Simulation summary

Formula, Theory, Remark, Energy of the proposed path's top above the adsorbed reactant [eV], Energy of the proposed path's top relative to the gas-phase reactant [eV]
elementary step Si3H8* → SiH3SiH2* + SiH3* on Ti5Si3(0001) with mixed Si/Ti termination, optB88-vdW//rev-vdW-DF2, "the same calculation in rev-vdW-DF2 missed its lab check; the program warned about an electronic state; it probably has a faster way to split; no saddle, as the path falls straight to the products; the top lies below the separated reactants or products", -0.02, -2.54